* AuPd₅Fe₄ (P4/mmm): r²SCAN calculated band gap 0.00 eV
* Rh₂Na₂GeO₆ (C2/m): HSE06 calculated band gap 3.78 eV